First-principles data

a cubic NaBr (100)/zinc-blende ZnTe (110) junction was studied in r2SCAN+rVV10, where its ideal work of separation equals 0.232 J m⁻², its minimum distance across the interface d$_{min}$ equals 2.76 Å and its interfacial dipole energy equals -0.738 eV.
Within r2SCAN+rVV10, a cubic SrHg (100)/pyrite-type PdSb$_{2}$ (100) junction is found to have an ideal work of separation of 1.50 J m⁻², a minimum distance across the interface d$_{min}$ of 2.81 Å and a Φ(SrHg) − Φ(PdSb$_{2}$) of -0.712 eV.